DFT results

When PdF3 (No. 150) is calculated with DFT (r2SCAN), the shear modulus is 16 GPa and the Young's modulus is 40 GPa.
When Cu6TaNbS8 (No. 115) is calculated with DFT (r2SCAN), the shear modulus is 27 GPa and the Young's modulus is 67 GPa.
We ran DFT (r2SCAN) on CaPt4In6 (No. 121) and found that its shear modulus is 45 GPa and its Young's modulus is 118 GPa.
We ran DFT (r2SCAN) on half-Heusler YAuSn and found that its shear modulus is 46 GPa and its Young's modulus is 117 GPa.
When Fe3Rh3Si2 (No. 47) is calculated with DFT (r2SCAN), the shear modulus is 83 GPa and the Young's modulus is 221 GPa.
When SrLaTa2O3N3 (No. 1) is calculated with DFT (r2SCAN), the shear modulus is 94 GPa and the Young's modulus is 237 GPa.
We ran DFT (r2SCAN) on Zr2Zn3Ga3 (No. 47) and found that its shear modulus is 79 GPa and its Young's modulus is 191 GPa.
We ran DFT (r2SCAN) on GeSiTe3 (No. 162) and found that its shear modulus is 11 GPa and its Young's modulus is 27 GPa.
We ran DFT-PBEsol on FeCo3B4 (No. 6) and found that its shear modulus is 158 GPa and its Young's modulus is 407 GPa.
When AgCdGaTe3 (No. 20) is calculated with r2SCAN+rVV10, the shear modulus is 16 GPa and the Young's modulus is 43 GPa.
We ran DFT (r2SCAN) on LaCu2Cd9 (I41/amd) and found that its shear modulus is 39 GPa and its Young's modulus is 99 GPa.
When chalcopyrite LiAlTe2 is calculated with DFT (r2SCAN), the shear modulus is 15 GPa and the Young's modulus is 38 GPa.